First-principles data

crystal; system; theory; remark; Arrhenius activation energy of desorption of the gaseous product (250 °C) [eV]; log10 of the rate constant of desorption of the gaseous product in s⁻¹ (250 °C)
NH2/NH-terminated amorphous Si3N4 (4.3 NH2/nm², 4.3 NH/nm²); reaction N-H* + RuCpEt(CO)2 → N-RuEt(CO)2* + CpH (RuCpEt(CO)2 = dicarbonyl(cyclopentadienyl)(ethyl)ruthenium), surface cell area 1.16 nm², p = 10 Pa; transition-state theory on ωB97M-V//r2SCAN+rVV10; "not checked against measurements; its edge-sharing tetrahedra may be unusually reactive; one patch of a glass that a learned potential made; the slab has a lower form"; 0.65; 10.7